Crystal	Space group	Functional	Result
(010)-oriented BeSi₃₀N₄₀ surface	Pm, No. 6	DFT-r2SCAN	E_surf 2.24 J/m2
Cu₆PtTe₆	P3̄1m, No. 162	r2SCAN+rVV10	B0 60 GPa
WBSeS₂	R3m, No. 160	HSE06+D3	heat of formation -0.64 eV/atom
(011̄1)-oriented MgCd₂P₂ surface	P3̄m1, No. 164	r2SCAN+rVV10	E_surf 0.66 J/m2